According to rev-vdW-DF2, Al(CH3)2 adsorbed on Al-terminated RuAl(100) precovered with 16.7 O per nm² (slab cell with a surface area of 1.07 nm²) (remark: the surface itself rearranges; the layer rearranges into a lower form than its reference; an adsorbed state may be short-lived) has a shortest bond from adsorbate Al to surface Al of 3.12 Å, a longest Al-C bond length within the adsorbate of 1.97 Å and a C-H bond length within the adsorbate of 1.10 Å.
At the rev-vdW-DF2 level, AlI3 adsorbed on Al/Sc-terminated Al3Sc(111) precovered with 2.5 (MeCp) per nm² (slab cell with a surface area of 2.03 nm²) (remark: the surface itself rearranges; it may split as it lands; may include a further rebuilding of the surface) shows a shortest bond from adsorbate Al to surface Al of 2.72 Å, a shortest bond from adsorbate Al to surface Sc of 2.98 Å, a shortest bond from adsorbate I to surface Sc of 2.94 Å, a shortest bond from adsorbate I to surface Al of 3.17 Å and a longest Al-I bond length within the adsorbate of 2.98 Å.
At the rev-vdW-DF2 level, AlCl3 adsorbed on Al-terminated Al3Ta(110) with 17.2 × 10¹⁴ atoms/cm² of predeposited Al (slab cell with a surface area of 1.4 nm²) shows a shortest bond from adsorbate Al to surface Al of 2.75 Å, a shortest bond from adsorbate Cl to surface Al of 2.40 Å and a longest Al-Cl bond length within the adsorbate of 2.33 Å.
According to rev-vdW-DF2, AlH3(N(CH3)3) adsorbed on Al-terminated γ-TiAl(110) precovered with 3.7 CH3CH(CH3)O per nm² (slab cell with a surface area of 1.37 nm²) (remark: the layer rearranges into a higher form than its reference, and a lower one may exist; it may split as it lands; the search may have missed a lower arrangement of the layer) has a shortest bond from adsorbate Al to surface Al of 2.64 Å, a shortest bond from adsorbate Al to surface Ti of 2.90 Å, a shortest bond from adsorbate H to surface Al of 1.76 Å, a Al-N bond length within the adsorbate of 2.29 Å, a C-N bond length within the adsorbate of 1.47 Å and a longest Al-H bond length within the adsorbate of 1.78 Å.